Computed values

| compound | symmetry | system | theory | ionisation energy [eV] |
|---|---|---|---|---|
| Ca$_2$F$_3$Cl | #160 | (11-20)-oriented surface, t$_{film}$ = 7.8 Å | WC | 6.29 |
| zincblende SiC | - | (110)-oriented surface, H-passivated thin film, t = 7.8 Å | LDA | 5.26 |
| HfGeO$_4$ | #65 | (010)-oriented surface, t$_{film}$ = 10.0 Å | HSE06@PBE | 8.28 |
| Sc$_4$AlInN$_6$ | #12 | (010)-oriented surface, t$_{film}$ = 14.0 Å | PBEsol | 3.47 |